Calculated properties

Within r2SCAN+rVV10, the reaction ZnEt* → Zn* + Et* (further dissociation; following ZnEt2 → ZnEt* + Et*; the grafted Zn is bonded to three Co of the surface) on unpassivated Co(0001) surface (0.84 nm² cell) is found to have a R(Zn-C) in the transition-state geometry, bond broken of 2.49 Å and a lower bound on the magnitude of the imaginary frequency at the transition state of 97 1/cm.